First-principles data

ordered AlP0.25As0.5Sb0.25 [No. 160] | DFT-PBE | volume 24.4 Å³ per atom
Mn2CuAuIn8 [No. 89] | DFT-PBE (remark: not the ground state) | volume 21.3 Å³ per atom